First-principles data

* SiMe3(NMe2) adsorbed on bare Cu2O(111), coverage 0.81 per nm², intact: r2SCAN+rVV10 (remark: the surface is metastable, as it has a lower form) distortion energy of the surface on adsorption 0.60 eV, adsorbate strain energy (distortion/interaction analysis) 0.32 eV, interaction energy (E$_{int}$) of the distorted fragments, adsorbate and surface -2.72 eV, dispersion component of the adsorption energy from the nonlocal correlation functional -0.53 eV
* α-Al2O3 (R-3c), P on O's site, in its lowest form at each charge: DD-r2SCAN (remark: not checked against measurements) donor level (+1/0) above E$_{v}$ 4.65 eV, pressure coefficient of the (+1/0) charge transition level with respect to the valence band edge 3 meV/GPa, pressure coefficient of the energy separation from the (+1/0) level up to the CBM 48 meV/GPa
* (111) face of bare nickel, ordered monolayer of the thiol C4H10S (R-SH → RS* + ½ H2, R = butyl), areal density 4.81 nm⁻², 1-molecule supercell: optB88-vdW on rev-vdW-DF2 geometries (remark: this kind of calculation missed its lab check; such changes were mostly too negative; noisy by about 0.05 eV) ΔΦ -1.62 eV
* a-Ga-Zn-O (cation ratio Ga:Zn = 5:1), Ga atom (bonded to 4 O; 3.96 Å from the defect) at interstitial H (charge +1; as a hydroxyl; nearest metals Ga at 2.5 Å, Zn at 2.6 Å, Ga at 2.8 Å, Ga at 3.4 Å and Zn at 3.5 Å): r²SCAN (remark: such values missed their lab check; a learned potential made the glass; includes a lasting rearrangement of the glass) C_Q (e²qQ/h) of ⁷¹Ga 20.5 MHz, EFG asymmetry parameter η 0.35
* silicon carbide (F$\bar{4}$3m), interstitial Li at the intrinsic stacking fault on (111), net charge +1 e: r2SCAN (VASP) Q$_{Bader}$(Li), lowest-energy fault site 0.8 e, d$_{min}$(Li–C) at the minimum-energy site in the fault 1.946 Å, Bader charge of Li far from the fault 0.8 e, minimum Li–C distance far from the fault plane 1.891 Å
* boron arsenide (F$\bar{4}$3m), 90° Shockley partial, Burgers vector 1/6⟨112⟩, line along ⟨110⟩, glide plane (111), core structure: glide set, with the single-period reconstruction, dipole array with cores 16 Å apart: r²SCAN (remark: not checked against measurements) minimum Voronoi atomic volume deviation from the bulk value in the B dislocation core -8.0 %, max. ΔV/V$_{bulk}$ of the atomic Voronoi cells at the B core 7.6 %
* gas-phase dissociation TiEtCl3⁻ → TiEtCl2⁻ (rearranged) + Cl: ωB97M-V//ωB97X-D3(BJ) (remark: not checked against measurements; unsure, as CCSD(T) disagrees) energy change on dissociation at 0 K 4.94 eV
* Cu (Fm-3m), step along [1-10] on the (110) surface, unreconstructed, one layer high, from the vicinal (5 5 -1) surface with terraces 8.9 Å wide: r2SCAN+rVV10 on rescaled PBEsol geometries (remark: rough, as it depends on the slab's thickness; such dipoles came out smaller than the few measured ones) step dipole per period along the edge (positive values lower the work function) -0.017 D
* zinc-blende SiGe, Cu incorporated on the Si sublattice, an ordered alloy, charge 0, spin 1/2, about Cs symmetry, nucleus: Si with 4 Ge at 2.40 to 2.41 Å, 2.4 Å from the atom with the most spin: HSE (remark: not the lowest state that a search found; not HSE06's ground state; probably depends on the cell's size; a mean over unlike nuclei or directions; sensitive to the k-mesh; the isotropic part lacks core polarization) ²⁹Si Fermi contact term -9.28 MHz, ²⁹Si anisotropic hyperfine parameter b (with A∥ = a + 2b) -4.38 MHz
* gas-phase dissociation TaMe4 → TaMe3 + CH3: ωB97M-V//ωB97X-D3(BJ) (remark: not checked against measurements; a structure keeps a stray imaginary mode; a ground state's spin is unsure; spin-contaminated) BDE at 0 K 3.06 eV
* the reaction C2H4* → 2 CH2* on Al-terminated θ-CuAl2(001): rev-vdW-DF2 (remark: this method missed its lab check; the surface itself rearranges) E$_{TS}$ − E$_{IS}$, with the adsorbed reactant as initial state 1.71 eV, TS energy vs. gas-phase reactant 0.52 eV
* Al-doped HfO2/SiO2 on Si(001), O atom (bonded to 2 Si at 1.59 to 1.66 Å with an angle of 150°; 3.3 Å from the defect's centre; 1.0 Å into the amorphous SiO2 from the Si/SiO2 interface at the channel's upper face) at a Si dangling bond (backed by three Si) (charge -1; 0.3 Å into the Si from the Si/SiO2 interface at the channel's upper face) in a stack: HSE (remark: one small model of the interface) oxygen partial atomic charge (IAO scheme, ground state) -0.90 e